Task: estimate the rev-vdW-DF2 result for the surface reaction Rh(CH2CHCH2)3(ads) → Rh(CH2CHCH2)2(ads) + CH2CHCH2(ads) on NH-covered Rh(211) (7.9 NH per nm²) (surface cell area 1.78 nm²) (remark: this method missed its lab check on clean surfaces' barriers; an adsorbed state may be short-lived).
Answer: activation barrier from the adsorbed reactant 0.15 eV

Task: estimate the RPBE//r²SCAN+rVV10 result for the reaction TiCl4 → TiCl3* + Cl* (dissociative adsorption) on adsorbate-free AlN(10-10) (0.93 nm² surface cell) (remark: r2SCAN+rVV10 missed its lab check on barriers; other bonds change too; the saddle covers only part of the step).
Answer: activation barrier (from the start of the path) 1.02 eV, transition-state energy (relative to the separated reactants) -1.86 eV and reverse barrier 0.68 eV

Q: What does PBEsol (partly with r²SCAN force constants) + T-matrix and Boltzmann transport give for C on O's site in monoclinic ZrO2 in P21/c (threefold O site, charge -2, no free-carrier scattering, 1e20 defects/cm³) (remark: the same calculation in r2SCAN missed its lab check on dopants that give free carriers; the defect's scattering is probably a little low; the host's anharmonic force constants fit less well than usual)?
A: The mean phonon-defect scattering rate from the force-constant change alone (1.5 THz) is 2.9 ns⁻¹, the mean phonon-defect scattering rate from the force-constant change alone (2 THz) is 12 ns⁻¹, the mean phonon-defect scattering rate from the force-constant change alone (3 THz) is 87 ns⁻¹, the mean phonon-defect scattering rate from the force-constant change alone (4 THz) is 86 ns⁻¹, the mean phonon-defect scattering rate from the force-constant change alone (6 THz) is 69 ns⁻¹ and the mean phonon-defect scattering rate from the force-constant change alone (8 THz) is 82 ns⁻¹.

Q: What does r²SCAN+rVV10 give for polar o-HfO2 with 3.12% of the cations replaced by Be and 1.56% of the O sites left vacant as compensation (uniform switching through the tetragonal structure, (001) film, ε_biax = 0%, one quasirandom Hf31BeO63 cell) (remark: the tetragonal structure is distorted)?
A: The volume per cation site (at the transition state) is 33.25 Å³ and the calculated band gap (at the transition state) is 4.85 eV.

Q: What does DFT (PBEsol) give for a supported cluster of 4 gold atoms on bare β-Si3N4(0001) (minimum-energy configuration found, non-reacted with the surface) (remark: the same calculation in r2SCAN+rVV10 missed its lab check; the surface is metastable, as it has a lower form)?
A: The binding energy per atom against isolated adatoms (positive if bound) is 0.50 eV and the energy to detach one atom as an isolated adatom is 0.51 eV.

Task: estimate the binary-encounter-Bethe (BEB) theory on G0W0 levels//ωB97X-D3(BJ) result for gaseous WI3 (name: tungsten triiodide) (remark: not checked against measurements).
Answer: total electron-impact ionization cross section at 50 eV 22.5 Å², total electron-impact ionization cross section at 70 eV 22.1 Å², total electron-impact ionization cross section at 100 eV 20.2 Å², total electron-impact ionization cross section at 200 eV 14.7 Å², total electron-impact ionization cross section at 500 eV 8.13 Å² and total electron-impact ionization cross section at 1000 eV 4.81 Å²

Q: What does r2SCAN meta-GGA give for a Ga atom (with a share of the trapped electrons; neighbours O at 1.90, 1.90 and 1.94 Å; nearest metal Ga at 2.65 Å; 1.55 Å from the defect) at an O vacancy (charge 0; the missing O was bonded to 3 Ga; nearest metals Ga at 1.5 Å, Ga at 1.6 Å, Ga at 2.1 Å, Ga at 3.3 Å and Ga at 3.4 Å) in amorphous In-Ga oxide (In:Ga = 1:5) (remark: not checked against measurements; a learned potential made the glass; with the core hole its sign may differ)?
A: The initial-state Ga 1s binding-energy shift (relative to its element's mean in the defect-free film) is 0.29 eV and the initial-state Ga 1s binding-energy shift (relative to the same atom without the defect) is -0.19 eV.

Q: What does ωB97X-D3(BJ) give for an intermediate of the gas-phase ligand exchange Rh(CH2CHCH2)3 + Al(N(CH3)2)3 → Rh(CH2CHCH2)2(N(CH3)2) + Al(CH2CHCH2)(N(CH3)2)2 (on the singlet surface, new bonds made with the old ones still present)?
A: The Al-C distance (bond that the reaction forms) is 2.03 Å and the Al-C Mayer bond order (bond that the reaction forms) is 1.01.

Task: estimate the r²SCAN ΔSCF on HSE06 geometries result for a Si atom (bonded to 1 H at 1.67 Å, 3 Si at 2.34 Å and 1 Ge at 2.59 Å; bonded to the added H; 7.8 Å into the Si0.75Ge0.25 from the other interface) at interstitial H (charge -1; 7.7 Å into the Si0.75Ge0.25 from the interface) in a stack of pseudomorphic Si on Si0.75Ge0.25(001) (remark: atoms' shifts narrowly missed their lab check; one small model of the interface; the frozen core made Si's shifts 12% too large in test molecules).
Answer: core-level Si 2p binding-energy shift (relative to the same atom without the defect) -0.43 eV

Q: What does RPBE give for Si at the Σ3 (111)[1-10] symmetric tilt grain boundary in bcc Ta (one solute atom per 0.76 nm²) (remark: the same calculation in r2SCAN missed its lab check)?
A: The segregation energy from a substitutional site in bulk Ta (negative if bound) (most stable site) is -1.63 eV.

Q: What does optB88-vdW//rev-vdW-DF2 give for the reaction Si2H6* + F* → SiH3SiH2* + HF* on Si-terminated tetragonal MoSi2(112) precovered with 14.5 F per nm² (1.24 nm² cell) (remark: the same calculation in rev-vdW-DF2 missed its lab check on clean surfaces' barriers; the layer has a lower arrangement that the search missed; the barrier may be too high, as the path starts above the reactants' lowest state; the surface itself rearranges; the layer rearranges into a higher form than its reference, and a lower one may exist; may include a further rebuilding of the surface)?
A: The energy of the transition state less that on the clean surface, both relative to the gas is 1.42 eV.

Task: estimate the r²SCAN on HSE06 geometries result for C on O's site next to Sn on Hf's site in monoclinic HfO2 in P21/c (charge +1, spin 1/2, on the O site with 3 Hf at a mean 2.08 Å, about C1 symmetry, nucleus: O with 4 Hf at 2.11 to 2.25 Å, 2.7 Å from the atom with the most spin) (remark: this charge is never the stable one).
Answer: quadrupole coupling eQVzz/h of ¹⁷O -0.76 MHz and net spin on the atom (in its Voronoi cell) 0.021 electrons

Q: What does RPBE on rescaled r²SCAN geometries give for the V_N–B complex in N5Ta4 in I4/m (most stable of the inequivalent N sites, B next to 5 Ta, N vacancy formation counted, references α-rhombohedral B and pure N) (remark: not checked against measurements)?
A: The solution energy (without zero-point energy) is 1.58 eV.

Task: estimate the r2SCAN meta-GGA result for a Ga atom (bonded to 5 O at 1.90 to 2.10 Å) in amorphous Ga-Zn oxide (Ga:Zn = 2:1) (defect-free, quenched sample 6) (remark: such values missed their lab check; a learned potential made the glass).
Answer: quadrupole coupling C_Q of ⁷¹Ga -6.6 MHz and field-gradient asymmetry η 0.59

Task: estimate the HSE06 on r²SCAN geometries result for a Ga atom (with a share of the trapped electrons; neighbours O at 1.92, 2.01, 2.01 and 2.11 Å; nearest metal Ga at 2.46 Å; 3.34 Å from the defect) at interstitial H (charge -1; as a hydroxyl; nearest metals Ga at 2.5 Å, Ga at 2.6 Å, Ga at 3.1 Å, Ga at 3.1 Å and Ga at 3.2 Å) in amorphous-phase Ga2O3 (remark: such values missed their lab check; a learned potential made the glass; metals trap two of the electrons; includes a lasting rearrangement of the glass).
Answer: quadrupole coupling C_Q of ⁷¹Ga -15.1 MHz and field-gradient asymmetry η 0.63

Task: estimate the HSE06 on r²SCAN geometries result for an O atom (bonded to 2 Ga and 1 Zn; 3.62 Å from the defect) at interstitial H (charge -1; as a hydroxyl; nearest metals Ga at 2.3 Å, Ga at 2.6 Å, Zn at 2.6 Å, Ga at 2.7 Å and In at 2.9 Å) in non-crystalline In–Ga–Zn oxide with [In]:[Ga]:[Zn] = 3:2:1 (remark: such values missed their lab check; a learned potential made the glass; it may ionize in a larger cell; metals trap two of the electrons, and in HSE06 such forms are almost never as stable as charge +1).
Answer: quadrupole coupling C_Q of ¹⁷O 5.47 MHz

Q: What does RPBE on r²SCAN geometries give for Re_Sc in AlSc in Pm-3m (element-rich limits at μi = μi(pure element) or where a vacancy formation energy reaches zero, other compounds neglected) (remark: not checked against measurements)?
A: The solution energy (Sc-rich, Re from bulk Re) is 1.63 eV and the solution energy (Al-rich, Re from bulk Re) is 0.77 eV.

Q: What does TASK on r²SCAN+rVV10 geometries give for a short-circuited Ru(0001)/ZrO2(111)/Ru(0001) capacitor with a polar Pca2_1 film (6 cation planes thick, hcp Ru strained to fit the film, abrupt single-domain model, polarization counted from cubic fluorite, with 1/2 O removed for each outermost cation at its top interface, at the top electrode) (remark: the same calculation in r2SCAN+rVV10 missed its lab check; includes any change in the interface's bonding)?
A: The change in the electron barrier on polarization switching (pointing away from the electrode minus toward it) is 0.01 eV.

Q: What does HSE06-D3(BJ)//r²SCAN+rVV10 with a ωB97M-V cluster correction give for the reaction O-Si(SiCl3)Cl2* + glycol → O-Si(SiCl3)Cl(OCH2CH2OH)* + HCl (co-reactant's ligand exchange; following O-H* + Si2Cl6 → O-Si(SiCl3)Cl2* + HCl; the grafted Si is bonded to one O of the surface; SiCl3 = trichlorosilyl) on α-cristobalite SiO2(101) at a hydroxyl coverage of 4.9 nm⁻² (one OH per silanol Si) (1.63 nm² supercell) (remark: r2SCAN+rVV10 missed its lab check on barriers; a higher saddle may lie on the way)?
A: The activation barrier (from the adsorbed state) is 0.62 eV, the transition-state energy (relative to the separated reactants) is -0.36 eV, the reverse barrier (from the adsorbed products) is 0.49 eV and the overall barrier (largest rise from any state to a later one, desorption included) is 0.62 eV.

Task: estimate the binary-encounter-Bethe (BEB) theory on G0W0 levels//ωB97X-D3(BJ) result for gaseous Sn(hmds) (name: (bis(trimethylsilyl)amido)tin) (remark: not checked against measurements).
Answer: total electron-impact ionization cross section at 50 eV 32.9 Å², total electron-impact ionization cross section at 70 eV 33.6 Å², total electron-impact ionization cross section at 100 eV 31.8 Å², total electron-impact ionization cross section at 200 eV 24.2 Å², total electron-impact ionization cross section at 500 eV 13.7 Å² and total electron-impact ionization cross section at 1000 eV 8.20 Å²

Task: estimate the r2SCAN meta-GGA result for ruthenia in P4_2/mnm (rutile type, tensile loading in the [110] direction, transverse and shear stresses relaxed) (remark: run without spin, though a magnetic state lies lower at the highest stress).
Answer: stiffness of the softest long-wavelength acoustic wave (at 2.5% tensile strain) 30.9 GPa

Task: estimate the ωB97M-V//ωB97X-D3(BJ) result for gaseous Ru(CO)3(OH2) (name: aquatricarbonylruthenium) (remark: not checked against measurements; unsure, as CCSD(T) disagrees).
Answer: adiabatic ionization energy 6.59 eV

Q: What does HSE06 hybrid DFT give for Pd_Zn in zincite (zinc monoxide) (charge -1, spin 1/2, about Cs symmetry, nucleus: O with 3 Zn at 1.93 Å and 1 Pd at 2.31 Å, 2.31 Å from the atom with the most spin)?
A: The principal ¹⁷O hyperfine value (smallest in size) is -38.3 MHz, the principal ¹⁷O hyperfine value (middle in size) is -38.5 MHz, the principal ¹⁷O hyperfine value (largest in size) is -72.5 MHz and the core-polarization part of the isotropic ¹⁷O hyperfine coupling is 8.81 MHz.

Q: What does r2SCAN meta-GGA give for a nearest-neighbor Va_Ga–F_i pair in wurtzite gallium mononitride in P6_3mc (μ_tot(q = -1) = 1 μB, μ_tot(q = -2) = 0 μB) (remark: the spin is unsure; from an extrapolated curve; such barriers missed their lab check, and real ones can be far lower)?
A: The classical capture barrier from the configuration-coordinate curves (hole capture at charge -2) is 1.57 eV.

Task: estimate the B3LYP-D4/C-PCM result for the third transition state in the aqueous cleavage of the Zr-O bond of Zr(OH)F2-OZr(OH)3 (a cluster model of ZrO2) by HF2⁻ (3 further explicit waters, etchant at 1 mol/L, a path on which the metal first binds the new group; at this point: Zr-O breaks).
Answer: Zr-O distance (bond to the leaving group) 2.956 Å and magnitude of the imaginary frequency 77 cm-1

Q: What does HSE06 on r²SCAN geometries give for an O atom (bonded to 2 In and 1 Ga; 3.01 Å from the defect) at interstitial H (charge -1; as a hydroxyl; nearest metals Ga at 2.5 Å, In at 2.7 Å, Ga at 2.9 Å, In at 2.9 Å and Ga at 3.1 Å) in non-crystalline In–Ga–Zn oxide with [In]:[Ga]:[Zn] = 2:3:1 (remark: such values missed their lab check; a learned potential made the glass; metals trap two of the electrons, and in HSE06 such forms are almost never as stable as charge +1; the sign means little, as η is near 1)?
A: The quadrupole coupling C_Q of ¹⁷O is -4.40 MHz.

Task: estimate the r²SCAN+rVV10 result for the etch step (*Si)3Si(CH3) + HF(g) + HF(g) → (*Si)3SiF + CH4(g) + HF(g) (HF replacing CH3, with a second HF as the proton's relay) on Si(111), with one CH3 on each top Si atom (1.15 nm² cell) (remark: its k-points omit Γ, so the gap may be too wide).
Answer: highest occupied level of the slab (before the step, relative to vacuum) -4.10 eV, lowest unoccupied level of the slab (before the step, relative to vacuum) -2.71 eV and highest occupied level of the slab (after the step, with any gaseous product gone, relative to vacuum) -4.30 eV

Task: estimate the optB88-vdW on rev-vdW-DF2 geometries result for an ordered monolayer of the phosphonic acid C4H11O3P (R-PO(OH)2 → RPO3H* + H*, R = butyl, H* on a surface anion) on bare (1-102) surface of α-Al2O3 (coverage 2.74 molecules nm⁻², 2 per surface cell) (remark: this kind of calculation missed its lab check; such changes were mostly too negative; protons moved, so the layer isn't quite the equation's product).
Answer: change in work function on coating (the step in the vacuum level, with no band bending) -0.51 eV

Q: What does r²SCAN ΔSCF on r²SCAN+rVV10 geometries give for an O atom (bonded to H and C, and to Co of the surface) of intact adsorbed CF3COOH on pristine Co(0001) (surface coverage 1.19 nm⁻²) (remark: its lab check passed, but had no case like this)?
A: The core-level O 1s binding energy (from the Fermi level, calibrated to one measured line) is 533.03 eV.

Task: estimate the DD-PBE0 on HSE06 geometries result for a nearest-neighbor Va_O–Va_Si pair in zirconium(IV) silicate in I4_1/amd (charge -3, spin 1/2, about Cs symmetry, nucleus: O with 1 Si at 1.60 Å and 2 Zr at 2.12 to 2.26 Å, 5.82 Å from the atom with the most spin).
Answer: isotropic ¹⁷O hyperfine coupling a -8.86 MHz, axial ¹⁷O hyperfine coupling b (A∥ = a + 2b) -0.80 MHz, quadrupole coupling eQVzz/h of ¹⁷O -2.70 MHz and net spin on the atom (in its Voronoi cell) 0.006 electrons

Task: estimate the transition-state theory on r²SCAN+rVV10 result for the reaction Ge-Se + H2O → Ge-OH + H-Se of one molecule with one Ge-Se bond in vitreous GeSe2 (one typical bond, r = 2.39 Å, θ(Ge–Se–Ge) = 78°, nearest neighbors of attacked Ge: 4 Se, of leaving Se: 2 Ge) (remark: not checked against measurements; a learned potential made the glass; may be several orders of magnitude too high; the highest of 2 saddles; no tunnelling or back reaction).
Answer: log10 of the rate constant in s⁻¹ (once the molecule is beside the bond, 25 °C) -14.2 and log10 of the rate per bond in s⁻¹ (in equilibrium with the gas at 1 bar, 25 °C) -14.4

Task: estimate the optB88-vdW//rev-vdW-DF2 result for the reaction SiH3CH3* → SiH2CH3* + H* on Si-terminated Mo3Si(110) precovered with 7.4 CH3 per nm² (surface cell area 1.35 nm²) (remark: the same calculation in rev-vdW-DF2 missed its lab check on clean surfaces' barriers; the layer has a lower arrangement that the search missed; the layer rearranges into a higher form than its reference, and a lower one may exist).
Answer: energy of the transition state less that on the clean surface, both relative to the gas 1.03 eV